| Formula | Symmetry | Functional | Volume-specific absorption cross-section σ_abs/V of a small sphere in H₂O (400–700 nm) [μm²/μm³] | Volume-specific absorption cross-section σ_abs/V of a small sphere in H₂O (700–1350 nm) [μm²/μm³] |
|---|---|---|---|---|
| RhInSn3 | C2/m | r²SCAN | 11 | 3.3 |
| Cu2ScSb2O4Se2 | I4/mmm | r2SCAN+rVV10 | 7.9 | 9.4 |
| MoNiPdPt | P4mm | r²SCAN | 9.7 | 3.0 |
| ZrCuAgAl | F-43m | r²SCAN | 15 | 7.0 |
| YAuZnGa2 | I-4m2 | r²SCAN | 16 | 6.8 |
| ordered SrAu2In0.5Al1.5 | P-4m2 | r²SCAN | 26 | 4.3 |
| Zr5Sn | P-62m | r²SCAN | 13 | 3.8 |
| LaMgAg4Zn2 | R-3m | r²SCAN | 27 | 3.0 |
| Ca2MgSn5 | Pbam | r²SCAN | 12 | 2.1 |
| Y6P5Se | C2/m | r²SCAN | 10 | 7.2 |
| MoAuAl2 | P4/mmm | r²SCAN | 13 | 6.0 |
| Sr2Pt4InSn3 | P-4m2 | r²SCAN | 30 | 5.8 |
| Y6SnP2S3 | C2/m | r²SCAN | 17 | 15 |
| TiVRu2 | P4/mmm | r²SCAN | 6.7 | 3.6 |
| Ti6ZnSe2 | P-62m | r²SCAN | 14 | 4.0 |
| Ca2Ni2Sn | C2/c | r²SCAN | 23 | 5.9 |